With r2SCAN, we obtain for an O atom (neighbours Zn at 1.97 Å (which has 4 O), Zn at 1.97 Å (4 O), Zn at 2.05 Å (4 O), In at 2.20 Å (6 O)) in melt-quenched amorphous InGaZnO₄ (quench rate 270 K/ps) (no defects, quench #4) (remark: not checked against measurements; a learned potential made the glass) an O 1s XPS binding energy shift (initial-state approximation) referenced to the mean of all O sites in the defect-free film of -0.05 eV.